Calculated properties

| Compound | Space group | System | Method | Calculated smallest direct gap [eV] |
|---|---|---|---|---|
| tetragonal ZrWO5 | I4mm, tetragonal | - | r²SCAN+rVV10 | 1.819 |
| Rb2InCuCl6 | Fm-3m | +1.2% biaxial strain in the (001) plane | r²SCAN | 0.334 |